formula	symmetry	functional	atomic volume [Å3/atom]
ordered AlAs₀.₅Sb₀.₅	R3m, rhombohedral	GGA-PBE	26.7
Zr₂SrCaO₆	P4/mmm, tetragonal	MACE-MPA-0 (machine-learned potential)	14.6